hydrogen-terminated silicon (111) with one hydrogen atom on every surface atom, band of the Si-H stretch of SiH bonded to three Si (the lower in wavenumber of 2 such; one mode per cell) at the reacting site after the step Si-H* + SiMe3(NMe2) → Si-SiMe3* + HNMe2, cell area 1.2 nm²
functional: rev-vdW-DF2
remark: the product may have lower forms
harmonic frequency ω: 2054 1/cm

α-quartz O2Si, H(i) defect, charge -1, C1 symmetry, local vibrational mode: the 2nd highest of 3, a bend or wag of H across its bond to Si
functional: RPBE at r2SCAN's lattice
remark: may lie within the host's longitudinal optical band
harmonic frequency ω: 1275 1/cm